First-principles data

* AlH(CH$_3$) on the Al/Ni-terminated (110) surface of NiAl at an initial Cl coverage of 7.5 atoms nm⁻², surface cell area 0.94 nm²: rev-vdW-DF2 d(Al_ads–Ni_surf), shortest 2.45 Å, shortest Al(adsorbate)–Al(surface) bond length 2.80 Å, d(H_ads–Ni_surf), shortest 1.56 Å, length of the Al–C bond in the adsorbed state 1.95 Å, length of the C–H bond in the adsorbed state 1.10 Å, length of the Al–H bond in the adsorbed state 1.93 Å